γ-Ge3N4 (Fd-3m, #227), (001) in-plane biaxial strain of +0.75%; PET-MAD-S 1.6 (machine-learned potential); volume: 10 Å³ per atom
cubic PtPdSi (F-43m, #216); PET-OMat-S (machine-learned potential); polycrystalline longitudinal sound velocity: 4.345 km s⁻¹; transverse acoustic velocity v_T in polycrystalline form: 1.741 km s⁻¹; θ_D from the mean sound velocity: 234.5 K